{"formula": "O4 Sn1 Ti1", "sg": "I-4m2, #119", "case": "+3% biaxial strain in the (001) plane", "xc": "rigid-ion Morse (force field)", "cell volume per atom [A^3/atom]": 12.7}